Calculated properties

r²SCAN gives TaNb3B4O16 (space group P-4m2, No. 115) a net spin moment of 0.00 μ_B/atom.
r²SCAN+rVV10 gives RbZn2Cl5 (space group P31m) a net spin moment of 0.00 μ_B/atom.
r²SCAN+U predicts that Ca2CoPaO6 (space group R-3, No. 148) has a net spin moment of 0.00 μ_B/atom.
r²SCAN predicts that NaOs2O5Cl2 (space group I4/mmm, No. 139) has a net spin moment of 0.00 μ_B/atom.
r²SCAN+rVV10 predicts that RbMnS2 (space group C2/c, No. 15) has a net spin moment of 0.00 μ_B/atom.
r²SCAN gives CuIn2 (space group Cmce) a net spin moment of 0.00 μ_B/atom.
r²SCAN+rVV10 predicts that PbSn4SiO4(PO4)2 (space group Iba2) has a net spin moment of 0.00 μ_B/atom.
r²SCAN predicts that MoCoP (space group P4/nmm, No. 129) has a net spin moment of 0.01 μ_B/atom.